Simulation summary

r2SCAN+rVV10 with HSE06 band edges gives R3m MoS2(0001) on P63/mmc MoSe2(0001) a valence band offset (MoS2 relative to MoSe2) of -0.399 eV and a conduction band offset (MoS2 relative to MoSe2) of -0.389 eV.
r2SCAN+rVV10 with HSE06 band edges gives the CsICl2(01-12)/AlAs(110) heterojunction a valence band offset (CsICl2 relative to AlAs) of -0.631 eV and a conduction band offset (CsICl2 relative to AlAs) of 0.595 eV.
r2SCAN+rVV10 gives Hf(0001) on baddeleyite-type HfO2(−111) an interface distance d_int of 1.56 Å.
r2SCAN+rVV10 with HSE06 band edges predicts that R-3m RbErO2(0001) on Fd-3m ZnAl2S4(111) (remark: 4f levels left out) has a valence band offset (RbErO2 relative to ZnAl2S4) of -1.43 eV and a conduction band offset (RbErO2 relative to ZnAl2S4) of 0.247 eV.
r2SCAN+rVV10 gives WSe2(0001) covered by Sr2TiO4(001) a work of interfacial separation of 0.421 J/m^2, a smallest cross-interface atomic separation of 3.29 Å and an interface dipole potential step ΔV of -0.459 eV.
a dielectric-dependent hybrid + SOC gives the PbTiO3/Na0.5K0.5NbO3 heterojunction grown on KSbO3(001) a valence band offset (PbTiO3 relative to Na0.5K0.5NbO3) of 1.01 eV, a computed Eg(PbTiO3) of 2.42 eV and a computed Eg(K0.5Na0.5NbO3) of 3.01 eV.
r2SCAN+rVV10 with HSE06 band edges predicts that single-layer GaS/W(110) (remark: this method failed a lab check: a barrier's change between two contacts, against spectra) has a φBn of 0.727 eV and a φBp of 2.55 eV.
r2SCAN+rVV10 with HSE06 band edges gives the tetragonal GeO2(110)/CuInSe2(101) heterojunction a valence band offset (GeO2 relative to CuInSe2) of -2.91 eV and a conduction band offset (GeO2 relative to CuInSe2) of 0.101 eV.
r2SCAN+rVV10 predicts that SrZrN2(10-14) covered by PbS(110) has a work of interfacial separation of 0.754 J/m^2, a smallest cross-interface atomic separation of 2.30 Å and an interface dipole potential step ΔV of 1.22 eV.
r2SCAN+rVV10 predicts that triclinic HfZrO4(001) [baddeleyite (001)] covered by Ir2Si(010) (remark: this method failed a lab check: work of separation) has a work of interfacial separation of 1.61 J/m^2.
r2SCAN+rVV10 with HSE06 band edges gives the MgSc2S4(100)/BaSe(100) heterojunction a valence band offset (MgSc2S4 relative to BaSe) of -1.34 eV and a conduction band offset (MgSc2S4 relative to BaSe) of -1.40 eV.
r2SCAN+rVV10 gives Lu2SiO5(11-1) covered by Ag(111) (remark: this method failed a lab check: work of separation) a work of interfacial separation of 0.862 J/m^2.